Na2Li2IrO4 (space group C2/m) by HSE06 hybrid DFT => magnetic moment per atom 0.11 μB per atom
lead aluminum zirconium oxide (PbAl$_2$ZrO$_6$) (space group No. 38) by r2SCAN meta-GGA => average volume per atom 11.3 Å^3/atom
titanium indium aluminum oxide (TiIn$_2$AlO$_6$) (space group No. 146) by r2SCAN-L => density of states within about 0.2 eV of the Fermi energy 0.449 states/eV per atom, spin polarization near the Fermi level 93.89 %, maximum spin magnetic moment on a single atom 0.765 Bohr magnetons
intermetallic TiMnFePt (space group No. 47) by DFT (PBEsol) => θ$_D$^el 349.3 K